Relaxed structures from a DFT study of As on Si's site at the 90° Shockley partial in Si (Fd-3m)

They can include metastable forms and reference structures, such as a clean host or a free molecule. Learned potentials proposed many of the starting structures, and made any amorphous part.

The defect in the dipole's cell (AsSi575, net moment 1 μB), relaxed in r2SCAN:
576
Lattice="18.8433 -18.9121 -0.0004 21.0148 18.9121 -0.0003 0 0 15.3992" pbc="T T T"
Si 16.458 -12.988 0.044
Si 23.083 -12.991 0.043
Si 18.673 -12.201 0.037
Si 25.255 -12.158 0.036
Si 11.929 -9.851 0.031
Si 14.168 -9.049 -0.002
Si 9.705 -5.788 0.046
Si 30.719 5.793 0.044
Si 32.95 6.662 0.048
Si 26.255 9.056 0.001
Si 28.494 9.856 0.032
Si 15.173 12.169 0.029
Si 21.754 12.212 0.038
Si 17.345 13.005 0.041
Si 23.97 12.999 0.047
Si 21.009 -16.151 0.098
Si 16.558 -15.348 0.085
Si 7.474 -6.656 0.051
Si 9.695 -3.372 0.067
Si 31.787 -2.87 0.114
Si 5.068 -2.748 0.107
Si 35.362 2.761 0.098
Si 8.647 2.898 0.127
Si 30.731 3.377 0.061
Si 4.341 3.568 0.099
Si 17.241 15.357 0.094
Si 23.871 15.359 0.09
Si 19.419 16.164 0.098
Si 37.958 -0.388 0.176
Si 2.486 0.404 0.187
Si 35.706 0.407 0.233
Si 4.741 -0.392 0.257
Si 31.342 -0.591 0.496
Si 9.091 0.619 0.531
Si 11.359 0.629 1.424
Si 29.09 -0.578 1.481
Si 28.615 -2.858 1.731
Si 15.741 -0.395 1.692
Si 24.668 0.408 1.712
Si 30.747 -6.78 1.849
Si 26.365 -5.925 1.842
Si 26.418 -3.588 1.822
Si 13.148 -3.474 1.823
Si 19.9 -3.54 1.829
Si 15.448 -2.741 1.819
Si 22.135 -2.731 1.821
Si 22.408 -0.381 1.765
Si 18.002 0.396 1.757
Si 18.284 2.745 1.817
Si 24.971 2.753 1.827
Si 11.776 2.911 1.784
Si 27.273 3.482 1.83
Si 13.99 3.597 1.803
Si 20.52 3.551 1.83
Si 14.054 5.936 1.843
Si 15.294 -9.839 1.927
Si 21.946 -9.844 1.918
Si 28.52 -9.797 1.864
Si 17.525 -9.054 1.916
Si 24.142 -9.037 1.907
Si 17.558 -6.691 1.875
Si 24.159 -6.694 1.869
Si 13.084 -5.854 1.878
Si 19.791 -5.899 1.868
Si 20.63 5.91 1.869
Si 27.338 5.862 1.883
Si 16.259 6.704 1.866
Si 22.863 6.701 1.879
Si 9.686 6.798 1.861
Si 16.284 9.047 1.905
Si 22.898 9.064 1.918
Si 11.902 9.811 1.87
Si 25.13 9.847 1.93
Si 18.479 9.855 1.917
Si 17.697 -16.14 2.018
Si 19.894 -15.349 2.015
Si 13.093 -13.018 1.978
Si 19.787 -12.993 1.968
Si 15.319 -12.21 1.964
Si 21.984 -12.198 1.961
Si 10.814 -9.027 1.957
Si 10.826 -6.622 1.959
Si 32.926 -5.981 1.964
Si 6.318 -5.887 1.981
Si 32.861 -3.653 2.019
Si 6.245 -3.514 2.019
Si 34.99 -2.749 2.031
Si 8.466 -2.649 2.028
Si 31.963 2.661 2.02
Si 5.439 2.769 2.035
Si 34.183 3.523 2.011
Si 7.567 3.661 2.04
Si 7.508 5.993 1.967
Si 29.597 6.627 1.958
Si 29.609 9.032 1.958
Si 18.443 12.209 1.959
Si 25.106 12.218 1.967
Si 20.641 13.005 1.969
Si 20.535 15.36 2.014
Si 22.733 16.153 2.022
Si 1.416 -0.398 2.105
Si 39.025 0.412 2.098
Si 34.64 -0.399 2.178
Si 5.807 0.422 2.206
Si 8.087 -0.311 2.39
Si 32.365 0.325 2.352
Si 12.373 -0.304 3.419
Si 28.023 0.32 3.455
Si 25.737 -0.382 3.621
Si 14.666 0.407 3.592
As 29.647 -3.742 3.734
Si 25.415 -2.726 3.733
Si 12.024 -2.646 3.74
Si 19.077 -0.398 3.689
Si 21.33 0.411 3.694
Si 14.997 2.75 3.72
Si 17.219 3.54 3.745
Si 10.773 3.758 3.735
Si 18.637 -9.842 3.846
Si 25.225 -9.821 3.838
Si 27.426 -9.051 3.794
Si 14.168 -9.049 3.848
Si 20.852 -9.048 3.838
Si 14.197 -6.668 3.808
Si 20.881 -6.69 3.798
Si 27.407 -6.726 3.778
Si 29.643 -6.105 3.781
Si 16.451 -5.902 3.795
Si 23.095 -5.884 3.79
Si 16.551 -3.539 3.75
Si 23.197 -3.528 3.751
Si 18.812 -2.749 3.75
Si 28.393 2.66 3.751
Si 21.606 2.761 3.752
Si 23.868 3.549 3.757
Si 17.324 5.896 3.786
Si 23.969 5.912 3.799
Si 10.78 6.063 3.774
Si 12.999 6.74 3.773
Si 19.539 6.7 3.798
Si 26.225 6.675 3.812
Si 13.005 9.061 3.793
Si 19.572 9.058 3.837
Si 15.202 9.833 3.836
Si 21.786 9.852 3.848
Si 21.009 -16.15 3.948
Si 16.557 -15.348 3.935
Si 16.457 -12.989 3.894
Si 23.084 -12.99 3.893
Si 18.672 -12.202 3.887
Si 25.257 -12.156 3.886
Si 11.929 -9.851 3.881
Si 7.474 -6.657 3.901
Si 9.705 -5.788 3.896
Si 9.695 -3.372 3.917
Si 35.361 2.76 3.949
Si 30.728 3.376 3.91
Si 4.342 3.569 3.949
Si 30.717 5.793 3.894
Si 32.949 6.661 3.897
Si 26.254 9.056 3.851
Si 28.494 9.856 3.882
Si 15.175 12.167 3.884
Si 21.754 12.212 3.888
Si 17.347 13.004 3.891
Si 23.97 12.999 3.897
Si 17.245 15.356 3.943
Si 23.871 15.359 3.94
Si 19.422 16.165 3.946
Si 31.824 -2.85 3.966
Si 5.067 -2.748 3.957
Si 37.954 -0.389 4.028
Si 2.485 0.405 4.038
Si 8.648 2.898 3.977
Si 4.741 -0.392 4.107
Si 35.7 0.406 4.087
Si 31.322 -0.58 4.33
Si 9.091 0.619 4.38
Si 29.067 -0.582 5.31
Si 11.359 0.629 5.274
Si 15.741 -0.395 5.542
Si 22.402 -0.381 5.616
Si 18.002 0.396 5.607
Si 24.659 0.41 5.566
Si 11.776 2.911 5.634
Si 28.519 -9.798 5.719
Si 30.748 -6.785 5.731
Si 17.557 -6.692 5.725
Si 24.158 -6.693 5.719
Si 13.084 -5.855 5.728
Si 19.79 -5.899 5.719
Si 26.365 -5.925 5.707
Si 26.424 -3.589 5.656
Si 13.148 -3.474 5.673
Si 19.898 -3.54 5.68
Si 28.628 -2.857 5.679
Si 15.448 -2.741 5.669
Si 22.133 -2.731 5.673
Si 18.284 2.745 5.667
Si 24.968 2.754 5.677
Si 27.27 3.482 5.682
Si 13.99 3.597 5.653
Si 20.52 3.551 5.681
Si 14.054 5.936 5.693
Si 20.63 5.91 5.719
Si 27.337 5.862 5.733
Si 16.26 6.703 5.716
Si 22.863 6.701 5.729
Si 9.686 6.797 5.711
Si 11.902 9.807 5.713
Si 13.091 -13.02 5.828
Si 19.787 -12.993 5.818
Si 15.318 -12.211 5.814
Si 21.984 -12.198 5.812
Si 15.293 -9.84 5.777
Si 21.946 -9.844 5.767
Si 17.524 -9.055 5.766
Si 10.813 -9.027 5.807
Si 24.142 -9.037 5.759
Si 10.826 -6.622 5.809
Si 32.926 -5.981 5.813
Si 6.318 -5.887 5.831
Si 7.507 5.993 5.818
Si 29.596 6.626 5.808
Si 16.284 9.047 5.757
Si 29.609 9.031 5.807
Si 22.898 9.064 5.768
Si 25.13 9.847 5.78
Si 18.479 9.855 5.767
Si 18.443 12.209 5.811
Si 25.106 12.218 5.817
Si 20.64 13.005 5.819
Si 17.696 -16.141 5.868
Si 19.893 -15.349 5.865
Si 32.855 -3.652 5.894
Si 6.245 -3.514 5.869
Si 34.986 -2.75 5.871
Si 8.466 -2.649 5.878
Si 39.022 0.412 5.949
Si 31.958 2.655 5.867
Si 5.439 2.769 5.885
Si 34.179 3.52 5.861
Si 7.567 3.661 5.889
Si 20.535 15.36 5.864
Si 22.732 16.153 5.872
Si 1.415 -0.398 5.955
Si 34.625 -0.403 6.029
Si 5.808 0.422 6.056
Si 8.087 -0.311 6.239
Si 32.341 0.313 6.206
Si 12.373 -0.304 7.269
Si 28.022 0.312 7.302
Si 14.666 0.406 7.442
Si 19.076 -0.398 7.54
Si 25.735 -0.387 7.468
Si 21.328 0.411 7.547
Si 27.42 -9.051 7.646
Si 20.882 -6.69 7.648
Si 27.421 -6.732 7.633
Si 29.638 -6.052 7.634
Si 16.451 -5.902 7.645
Si 23.096 -5.884 7.641
Si 29.663 -3.748 7.598
Si 16.55 -3.539 7.601
Si 23.205 -3.528 7.597
Si 18.812 -2.749 7.601
Si 25.428 -2.732 7.582
Si 12.024 -2.646 7.59
Si 28.394 2.654 7.597
Si 14.997 2.75 7.57
Si 21.606 2.761 7.603
Si 17.219 3.54 7.595
Si 23.867 3.549 7.608
Si 10.773 3.758 7.584
Si 17.324 5.896 7.637
Si 23.969 5.912 7.65
Si 10.78 6.064 7.624
Si 12.998 6.743 7.622
Si 19.538 6.7 7.648
Si 13.003 9.064 7.644
Si 16.456 -12.989 7.744
Si 23.083 -12.992 7.743
Si 18.671 -12.202 7.737
Si 25.255 -12.159 7.736
Si 11.928 -9.852 7.731
Si 18.637 -9.842 7.696
Si 25.224 -9.825 7.688
Si 14.167 -9.05 7.698
Si 20.852 -9.048 7.687
Si 14.196 -6.668 7.657
Si 9.705 -5.788 7.746
Si 30.717 5.791 7.743
Si 26.224 6.676 7.662
Si 32.948 6.661 7.747
Si 19.571 9.058 7.687
Si 26.254 9.057 7.701
Si 15.2 9.836 7.685
Si 21.786 9.852 7.698
Si 28.494 9.856 7.732
Si 15.172 12.169 7.737
Si 21.754 12.212 7.738
Si 17.344 13.005 7.74
Si 23.969 12.999 7.747
Si 21.008 -16.151 7.798
Si 16.555 -15.349 7.785
Si 7.474 -6.657 7.75
Si 9.695 -3.372 7.767
Si 31.782 -2.871 7.826
Si 5.068 -2.748 7.807
Si 35.358 2.759 7.799
Si 8.648 2.898 7.827
Si 30.728 3.373 7.76
Si 4.341 3.568 7.799
Si 17.237 15.357 7.791
Si 23.871 15.359 7.79
Si 19.416 16.164 7.793
Si 37.949 -0.389 7.878
Si 2.486 0.404 7.887
Si 35.691 0.403 7.937
Si 4.742 -0.392 7.956
Si 31.321 -0.592 8.198
Si 9.091 0.619 8.23
Si 11.359 0.629 9.124
Si 29.062 -0.601 9.154
Si 15.741 -0.394 9.393
Si 24.663 0.407 9.416
Si 26.435 -3.583 9.513
Si 13.148 -3.474 9.523
Si 19.902 -3.54 9.528
Si 28.644 -2.884 9.49
Si 15.448 -2.741 9.52
Si 22.138 -2.732 9.52
Si 22.405 -0.382 9.466
Si 18.002 0.396 9.459
Si 18.284 2.745 9.518
Si 24.97 2.752 9.527
Si 11.776 2.911 9.484
Si 27.272 3.48 9.53
Si 13.99 3.598 9.502
Si 20.52 3.551 9.531
Si 14.053 5.937 9.543
Si 15.293 -9.839 9.627
Si 21.946 -9.844 9.617
Si 28.521 -9.798 9.568
Si 17.525 -9.055 9.616
Si 24.141 -9.037 9.608
Si 30.74 -6.785 9.567
Si 17.558 -6.691 9.575
Si 24.162 -6.693 9.569
Si 13.084 -5.855 9.578
Si 19.791 -5.899 9.568
Si 26.366 -5.921 9.551
Si 20.63 5.91 9.569
Si 27.337 5.86 9.582
Si 16.259 6.704 9.566
Si 22.863 6.701 9.579
Si 9.686 6.798 9.561
Si 16.282 9.048 9.606
Si 22.898 9.064 9.618
Si 11.903 9.811 9.567
Si 25.13 9.847 9.63
Si 18.478 9.856 9.616
Si 17.696 -16.141 9.718
Si 19.893 -15.349 9.714
Si 13.091 -13.018 9.678
Si 19.787 -12.993 9.668
Si 15.318 -12.21 9.663
Si 21.984 -12.198 9.661
Si 10.813 -9.027 9.657
Si 10.826 -6.622 9.659
Si 32.918 -5.976 9.664
Si 6.318 -5.887 9.681
Si 32.862 -3.646 9.735
Si 6.245 -3.514 9.719
Si 34.99 -2.753 9.728
Si 8.466 -2.649 9.728
Si 31.959 2.657 9.72
Si 5.439 2.769 9.735
Si 34.18 3.522 9.712
Si 7.567 3.661 9.739
Si 7.508 5.992 9.667
Si 29.596 6.625 9.657
Si 29.609 9.031 9.657
Si 18.442 12.21 9.66
Si 25.106 12.218 9.667
Si 20.639 13.005 9.668
Si 20.532 15.36 9.712
Si 22.73 16.153 9.72
Si 1.415 -0.398 9.803
Si 39.022 0.411 9.797
Si 34.625 -0.406 9.885
Si 5.808 0.422 9.906
Si 8.087 -0.311 10.089
Si 32.342 0.319 10.062
Si 12.372 -0.304 11.119
Si 28.04 0.314 11.148
Si 25.748 -0.389 11.315
Si 14.665 0.408 11.292
Si 29.655 -3.74 11.437
Si 23.204 -3.528 11.449
Si 25.425 -2.733 11.429
Si 12.024 -2.646 11.44
Si 19.078 -0.398 11.39
Si 21.332 0.41 11.396
Si 28.397 2.656 11.448
Si 14.996 2.752 11.42
Si 17.218 3.54 11.445
Si 10.773 3.758 11.434
Si 18.638 -9.842 11.546
Si 25.225 -9.824 11.537
Si 14.168 -9.049 11.548
Si 20.852 -9.048 11.537
Si 27.421 -9.048 11.493
Si 14.197 -6.668 11.507
Si 20.883 -6.689 11.498
Si 27.425 -6.728 11.477
Si 29.642 -6.045 11.476
Si 16.452 -5.901 11.495
Si 23.097 -5.884 11.489
Si 16.553 -3.538 11.45
Si 18.815 -2.75 11.45
Si 21.607 2.761 11.452
Si 23.869 3.548 11.457
Si 17.323 5.897 11.486
Si 23.97 5.911 11.499
Si 10.78 6.064 11.474
Si 12.998 6.742 11.473
Si 19.538 6.701 11.498
Si 26.226 6.673 11.512
Si 13.003 9.062 11.493
Si 19.571 9.059 11.537
Si 15.2 9.837 11.535
Si 21.786 9.852 11.547
Si 21.008 -16.151 11.647
Si 16.557 -15.348 11.635
Si 16.457 -12.989 11.594
Si 23.083 -12.992 11.592
Si 18.672 -12.202 11.587
Si 25.255 -12.158 11.586
Si 11.929 -9.851 11.581
Si 7.474 -6.657 11.6
Si 9.705 -5.789 11.596
Si 9.695 -3.372 11.616
Si 35.36 2.76 11.648
Si 30.729 3.378 11.611
Si 4.341 3.568 11.649
Si 30.718 5.793 11.594
Si 32.949 6.662 11.597
Si 26.255 9.055 11.551
Si 28.494 9.856 11.581
Si 15.171 12.17 11.583
Si 21.753 12.212 11.588
Si 17.343 13.005 11.59
Si 23.969 12.999 11.597
Si 17.245 15.357 11.643
Si 23.869 15.359 11.639
Si 19.422 16.164 11.646
Si 31.781 -2.877 11.67
Si 5.066 -2.748 11.656
Si 37.954 -0.389 11.727
Si 2.486 0.404 11.735
Si 8.647 2.898 11.677
Si 4.741 -0.392 11.805
Si 35.699 0.405 11.786
Si 31.334 -0.597 12.056
Si 9.091 0.619 12.08
Si 29.074 -0.6 13.006
Si 11.359 0.629 12.974
Si 15.741 -0.394 13.242
Si 28.647 -2.883 13.334
Si 22.412 -0.382 13.315
Si 18.002 0.396 13.307
Si 24.673 0.406 13.263
Si 11.776 2.911 13.333
Si 28.521 -9.797 13.415
Si 30.74 -6.784 13.409
Si 17.559 -6.691 13.425
Si 24.163 -6.692 13.418
Si 13.084 -5.854 13.428
Si 19.792 -5.899 13.418
Si 26.367 -5.919 13.395
Si 26.436 -3.581 13.36
Si 13.148 -3.474 13.373
Si 19.903 -3.54 13.38
Si 15.449 -2.74 13.368
Si 22.139 -2.732 13.372
Si 18.284 2.745 13.367
Si 24.973 2.751 13.377
Si 27.275 3.478 13.382
Si 13.989 3.599 13.353
Si 20.52 3.551 13.38
Si 14.052 5.938 13.394
Si 20.63 5.91 13.418
Si 27.339 5.86 13.434
Si 16.259 6.705 13.416
Si 22.863 6.701 13.428
Si 9.685 6.799 13.41
Si 11.903 9.812 13.415
Si 13.093 -13.017 13.527
Si 19.787 -12.993 13.518
Si 15.319 -12.209 13.513
Si 21.984 -12.198 13.511
Si 15.294 -9.839 13.477
Si 21.946 -9.843 13.467
Si 17.526 -9.054 13.466
Si 10.814 -9.027 13.507
Si 24.142 -9.036 13.457
Si 10.826 -6.622 13.508
Si 32.919 -5.977 13.512
Si 6.318 -5.887 13.53
Si 7.508 5.992 13.517
Si 29.597 6.626 13.508
Si 16.282 9.048 13.455
Si 29.609 9.032 13.507
Si 22.898 9.064 13.467
Si 25.13 9.847 13.479
Si 18.478 9.856 13.467
Si 18.442 12.21 13.509
Si 25.106 12.218 13.516
Si 20.64 13.005 13.518
Si 17.697 -16.141 13.567
Si 19.894 -15.349 13.564
Si 32.864 -3.647 13.579
Si 6.244 -3.514 13.568
Si 34.992 -2.752 13.576
Si 8.466 -2.649 13.577
Si 39.026 0.412 13.645
Si 31.962 2.659 13.569
Si 5.439 2.769 13.584
Si 34.182 3.524 13.561
Si 7.567 3.661 13.589
Si 20.533 15.36 13.564
Si 22.731 16.153 13.572
Si 1.417 -0.398 13.653
Si 34.635 -0.404 13.732
Si 5.807 0.422 13.755
Si 8.087 -0.311 13.939
Si 32.358 0.324 13.91
Si 12.372 -0.304 14.969
Si 28.049 0.308 15.004
Si 14.665 0.407 15.142
Si 19.079 -0.398 15.239
Si 25.753 -0.387 15.168
Si 21.333 0.411 15.243
Si 27.421 -9.049 15.342
Si 20.883 -6.689 15.348
Si 27.422 -6.729 15.322
Si 29.639 -6.049 15.32
Si 16.451 -5.901 15.345
Si 23.098 -5.884 15.338
Si 29.667 -3.745 15.275
Si 16.551 -3.538 15.3
Si 23.206 -3.527 15.302
Si 18.813 -2.749 15.299
Si 25.429 -2.731 15.276
Si 12.024 -2.646 15.289
Si 28.399 2.654 15.301
Si 14.997 2.75 15.269
Si 21.607 2.761 15.301
Si 17.219 3.54 15.295
Si 23.869 3.549 15.306
Si 10.773 3.759 15.284
Si 17.324 5.897 15.336
Si 23.97 5.911 15.349
Si 10.78 6.064 15.323
Si 12.997 6.744 15.324
Si 19.538 6.7 15.347
Si 13.002 9.066 15.343
Si 18.638 -9.841 15.396
Si 25.224 -9.824 15.386
Si 20.853 -9.047 15.387
Si 14.197 -6.668 15.357
Si 26.225 6.675 15.361
Si 19.571 9.059 15.386
Si 15.201 9.836 15.385
Si 21.786 9.852 15.397
